Computed values

- Al2BP3 [I-4m2, No. 119]: MGGAC theoretical VBM–CBM gap 1.7 eV